According to DFT-r2SCAN, HgGeBi2 [I-42d] (+0.8% uniaxial strain along [110]) has an average strain perpendicular to the loading direction of -0.278 %. According to DFT-r2SCAN, Sc2InSe [R-3m] (-3% uniaxial strain along [11-20]) has an average strain perpendicular to the loading direction of 0.932 %. According to DFT-HSE06, Al1 La1 S3 [No. 167] (-1.5% uniaxial strain along [1-100]) has an average strain perpendicular to the loading direction of 0.779 %. According to DFT-r2SCAN, V5Cr3 [P4/mmm] (+1% uniaxial strain along [110]) has an average strain perpendicular to the loading direction of -0.507 %. According to DFT-r2SCAN, Lu2 O1 Sn1 [No. 129] (+3% uniaxial strain along [110]) has an average strain perpendicular to the loading direction of -0.440 %. At the DFT-r2SCAN level, Au2 Ga2 Pd3 [No. 12] (-1% uniaxial strain along [001]) (remark: doubtful: the cells may differ in a second way, such as a distortion that only some of them made, so their differences needn't come from the stated change) shows an average strain perpendicular to the loading direction of 1.067 %. At the DFT-r2SCAN level, Ga3 Mg3 Ni2 Pd1 [No. 174] (-1% uniaxial strain along [11-20]) shows an average strain perpendicular to the loading direction of 0.383 %. At the DFT-PBEsol level, Cs2 Ge1 I6 Sn1 [No. 160] (-2% uniaxial strain along [11-20]) shows an average strain perpendicular to the loading direction of 0.703 %. At the DFT-r2SCAN level, stannite-type Cu2HgSnTe4 (+2.4% uniaxial strain along [001]) shows an average strain perpendicular to the loading direction of -0.918 %. According to DFT-HSE06, As4 Ge1 Mg1 Si1 Zn1 [No. 82] (-1.2% uniaxial strain along [110]) has an average strain perpendicular to the loading direction of 0.328 %. At the DFT-r2SCAN level, Ag1 Cu1 [No. 123] (-1.5% uniaxial strain along [110]) shows an average strain perpendicular to the loading direction of 0.596 %. According to DFT-r2SCAN, Ag1 Al5 Ti4 [No. 123] (+0.8% uniaxial strain along [001]) has an average strain perpendicular to the loading direction of -0.252 %.